First-principles data

Q: What does DFT-PBEsol give for CdAl<sub>2</sub>HfO<sub>6</sub> (space group No. 164) (ε<sub>biax</sub> = -1.5% in the (0001) plane)?
A: The calculated E<sub>g</sub> is 1.6 eV.